{"compound": "SiSn", "space_group": "Fm3̄m", "system": "-1.5% biaxial strain in the (001) plane", "method": "GFN1-xTB (tight binding)", "remark": "without LO-TO splitting", "highest-frequency Γ mode without LO–TO splitting [cm^-1]": 337}
{"compound": "intermetallic RuAl₂", "space_group": "I4/mmm", "method": "SevenNet-0 (machine-learned potential)", "remark": "without LO-TO splitting", "highest-frequency Γ mode without LO–TO splitting [cm^-1]": 343}
{"compound": "Ag4In4Se7S", "space_group": "R3m", "method": "SevenNet-l3i5 (machine-learned potential)", "remark": "without LO-TO splitting", "highest-frequency Γ mode without LO–TO splitting [cm^-1]": 195}
{"compound": "ScSb3STe5", "space_group": "R3m", "method": "MACE-MPA-0+D3(BJ) (machine-learned potential)", "remark": "without LO-TO splitting", "highest-frequency Γ mode without LO–TO splitting [cm^-1]": 230}
{"compound": "Ca₂SiCO₆", "space_group": "R32", "method": "GGA-PBE", "remark": "without LO-TO splitting", "highest-frequency Γ mode without LO–TO splitting [cm^-1]": 1346}
{"compound": "europium cadmium oxide (Eu₃CdO₄)", "space_group": "Pm3̄m", "method": "MACE-MPA-0 (machine-learned potential)", "remark": "without LO-TO splitting", "highest-frequency Γ mode without LO–TO splitting [cm^-1]": 270}
{"compound": "Ge2SSe", "system": "sheet", "method": "PET-MAD-S 1.6 (machine-learned potential)", "remark": "doubtful: it relaxed to a cell whose proportions differ from the given one's by over 8%; without LO-TO splitting", "highest-frequency Γ mode without LO–TO splitting [cm^-1]": 319}
{"compound": "molybdenum selenide (MoSe₂)", "system": "2D slab, on the lattice of MoS2", "method": "PET-OMAD-S (machine-learned potential)", "remark": "without LO-TO splitting", "highest-frequency Γ mode without LO–TO splitting [cm^-1]": 361}
{"compound": "WMoS₂Se₂", "space_group": "P6̄m2", "method": "PET-MAD-S 1.6+D3(BJ) (machine-learned potential)", "remark": "without LO-TO splitting", "highest-frequency Γ mode without LO–TO splitting [cm^-1]": 426}
{"compound": "4H-Ag", "space_group": "P63/mmc", "system": "+0.75% uniaxial strain along [1-100]", "method": "EAM (force field)", "remark": "without LO-TO splitting", "highest-frequency Γ mode without LO–TO splitting [cm^-1]": 166}
{"compound": "TiFe", "space_group": "Pm-3m", "method": "r²SCAN", "remark": "without LO-TO splitting", "highest-frequency Γ mode without LO–TO splitting [cm^-1]": 260}
{"compound": "K5Sr2P3", "space_group": "Fmmm", "method": "MACE-MPA-0 (machine-learned potential)", "remark": "without LO-TO splitting", "highest-frequency Γ mode without LO–TO splitting [cm^-1]": 201}